formula & case & method & remark & Δφ_Bn on switching P from pointing toward the electrode to pointing away from it [eV] \\
\hline
short-circuited Ir(111)/Pca2_1-Hf0.5Zr0.5O2(001)/Ir(111) heterostructure & film thickness 8 cation planes, chemically ordered alloy, face-centered cubic iridium strained in-plane to match the film, atomically sharp interfaces, single-domain state, P measured from cubic fluorite & PBEsol with a finer k-mesh on r²SCAN+rVV10 geometries & the same calculation in r2SCAN+rVV10 missed its lab check; the electrode is strained by up to 6.7%; includes any change in the interface's bonding & -0.44 \\